Calculated properties

Task: estimate the LDA result for copper cadmium oxide (Cu2CdO4) (space group I41/amd) (on the lattice of Cu2ZnO4).
Answer: mean density of states in a window of roughly ±0.4 eV centred on EF 0.454 states/eV per atom

Q: What does PW91 give for Bi2O2Se (space group I4/mmm)?
A: The K0 is 74 GPa.